formula  symmetry  system  theory  remark  formation energy [eV]
orthorhombic Co2Pd  Immm, No. 71  neutral Co_Pd, Co-rich limit, 27-atom supercell  PET-OMat-S (machine-learned potential)  -  0.25
monoclinic Mg4CdSe5  Cm, No. 8  neutral Cd_Mg (site 3 of 4), relative to the pure elements, supercell of 30 atoms  DFT-r2SCAN  -  1.44
Al2Cu  P-3m1  neutral Cu interstitial, 27-atom cell, Cu-rich  PET-OMAD-S (machine-learned potential)  -  1.49
1T-HfSe2  P-3m1  neutral H interstitial, under +0.8% of biaxial strain in the (0001) plane, 27-atom cell, Hf-rich  MACE-MPA-0+D3(BJ) (machine-learned potential)  -  0.57
rhombohedral Ge3Si5  R3m, No. 160  neutral V_Ge (site 2 of 3), Ge-rich limit, 32-atom supercell  DFT-PBE  -  3.01
InGaSe2  R3m  neutral In vacancy, 28-atom cell, from the pure elements  PBE+D4  doubtful: it includes the strain energy of another functional's geometry  2.98
orthorhombic Sr2PdO3  Immm, No. 71  neutral V_Pd, (001) biaxial strain ε = +3.6%, 30-atom cell, relative to the pure elements  MS2  doubtful: it includes the strain energy of another functional's geometry  2.45
monoclinic Hf2ZrTi2N5  C2/m, No. 12  neutral Hf_Ti, relative to the pure elements, supercell of 30 atoms  r2SCAN+SOC  doubtful: it includes the strain energy of another functional's geometry  0.03
C15 ZrZn2  Fd-3m  neutral Zn-on-Zr antisite, 24-atom cell, Zn-rich  DFT-PBE  doubtful: it includes the strain energy of another functional's geometry  -0.40
monoclinic YNbO4 (yttrium niobate)  P21, No. 4  neutral V_O (site 1 of 4), relative to the pure elements, supercell of 24 atoms  DFT-PBEsol  -  5.54
monoclinic Si3CGe2  Cm, No. 8  neutral V_Si (next to 1 C), relative to the pure elements, supercell of 30 atoms  DFT-PBE  doubtful: it includes the strain energy of another functional's geometry  1.63
AlCu  P-1  neutral Al vacancy (next to 6 Al and 6 Cu), 30-atom cell, Al-rich  DFT-PBEsol  doubtful: it includes the strain energy of another functional's geometry  1.51
naquite (iron monosilicide)  -  neutral V_Fe, Fe-rich limit, 32-atom supercell  PET-OMat-S (machine-learned potential)  -  1.39
SnSi3Ge4  Amm2  neutral Ge vacancy (next to 4 Si), under -2% of biaxial strain in the (001) plane, 32-atom cell, from the pure elements  vdW-DF-C09  doubtful: it includes the strain energy of another functional's geometry  3.06
SnHfNb2S8  P3m1  neutral Nb interstitial, 48-atom cell, from the pure elements  DFT (LDA)  doubtful: it includes the strain energy of another functional's geometry  -1.70
hexagonal Ge3Si3N8  P-6, No. 174  neutral Ge_i, relative to the pure elements, supercell of 28 atoms  DFT-PBE  doubtful: it includes the strain energy of another functional's geometry  5.21